Computed values

Li2Ga3SbO8 in R-3m by r2SCAN -> net magnetic moment 0.0 μB/atom